Computed values

tetragonal HfO2, Al substituting for Hf (Al_{Hf}) / HSE06 hybrid DFT / Al displacement from the ideal lattice site, charge state +1 0.30 Å